Simulation summary

Cu(111) (clean surface), surface Cu atom (bonded to 9 Cu, and to Cl of the adsorbate; 0.1 Å above the adsorbate-free surface's top heavy atom) beside intact adsorbed CH3Cl, adsorbed at an areal density of 1.14/nm² | PBEsol ΔSCF on r2SCAN+rVV10 geometries | Cu 2p3/2 BE (vs. EF, one-point calibration to experiment) 932.57 eV | ΔBE(Cu 2p3/2) vs. the substrate peak -0.24 eV
clean (111)-oriented Cu₂O surface, surface Cu atom (bonded to O; 0.9 Å below the adsorbate-free surface's top heavy atom; one of 4 alike) beside reacted GaMe3 (split into C2H6Ga (on O) and CH3O (with O from the slab, with no bond to the surface)), adsorbed at an areal density of 0.81/nm² | PBEsol ΔSCF on r2SCAN+rVV10 geometries (remark: its lab check passed, but had no case like this; another termination may be more stable; the surface is metastable, as it has a lower form; includes a rearrangement of the slab; its calibration, in a metal, may not carry over; other products may be lower; less sure for a transition metal in a compound) | Cu 2p3/2 core-level binding energy (CLBE, from the surface's pre-adsorption vacuum level, aligned to one measured peak) 937.42 eV